{"compound": "single Ca atom on freestanding graphene with a four-atom vacancy (one C atom and its three neighbours missing)", "system": "at its adsorption site", "method": "r2SCAN+rVV10", "Ca Bader charge [e]": 1.56, "Hirshfeld spin population of Ca, N↑ − N↓ [Bohr magnetons]": 0.00, "total magnetisation [Bohr magnetons]": 0, "nearest-neighbor Ca–C distance [Å]": 2.56}
{"compound": "α-CaF₂", "system": "native F interstitial adjacent to interstitial H (Fᵢ–Hᵢ), charge state 0", "method": "r2SCAN", "⟨q_Bader⟩ over 3 Ca atoms at 2.9 Å from the defect centre [e]": 1.70}